Simulation summary

At the HSE06 hybrid DFT level, a phosphorus-for-arsenic substitution (site 1 of 2) in In5N2As3 (Imm2) (1/9 substitution) shows a density of states within about 0.4 eV of the Fermi level of 0.024 states/eV per atom.
At the LDA+U level, a nitrogen-for-oxygen substitution (site 1 of 3) in FeSeO3F (P21/c) (1/24 substitution) (remark: not the ground state) shows a net spin moment of the cell of 39 μB and a largest spin moment on one atom of 4.152 μB.
At the SevenNet-0 (machine-learned potential) level, a manganese-for-vanadium substitution in A15 V3Co (1/24 substitution) shows a substitution energy of -0.13 eV.
At the HISS level, Mg2MnGaN4 (Pmn21) shows a largest spin moment on one atom of 1.980 μB.
According to DFT (PBEsol), TaIrSi (Pnma) has a density of states within about 0.4 eV of the Fermi level of 0.315 states/eV per atom.
At the DFT (PBEsol) level, a (11-20)-oriented Sc2CS surface (P63/mmc) (6.8 Å thick layer) shows an electron affinity of 3.20 eV.
At the DFT-LDA level, a phosphorus-for-arsenic substitution in a sheet of GeAsSe (1/12 substitution) (remark: doubtful: it includes the strain energy of another functional's geometry) shows a substitution energy of 0.08 eV.
At the r2SCAN+SOC level, a neutral nitrogen vacancy defect (next to 3 Mo and 3 Nb) in ZrNb2MoN4 (P3m1) (calculated in a cell of 32 atoms) shows a density of states within about 0.4 eV of the Fermi level of 0.414 states/eV per atom.
At the rVV10 level, a 2D slab of B2S2O9 (C2) (2-layer-thick film) shows a cleavage energy of 0.28 J/m².
According to BEEF-vdW, Pd4NiAl5 (P4/mmm) (remark: doubtful: it includes the strain energy of another functional's geometry) has a formation energy of -0.78 eV per atom.
According to r2SCAN meta-GGA, ordered K2AgAuSe0.5S1.5 (Imm2) has a transverse speed of sound in a polycrystal of 1.944 km/s and an elastic Debye temperature of 218.6 K.
According to HSE12s, Y5Sc3 (P4mm) has a density of states within about 0.4 eV of the Fermi level of 1.544 states/eV per atom.